Calculated properties

* Ge16Te84 glass: r2SCAN+D3 (remark: a learned potential made the glass) formation energy 0.0850 eV/atom
* C50B40Si10 glass (2.527 g/cc): r2SCAN+rVV10 (remark: a learned potential made the glass) Young's modulus 293 GPa, mean bond length 1.663 Å, formation energy 0.306 eV/atom, pressure -0.72 GPa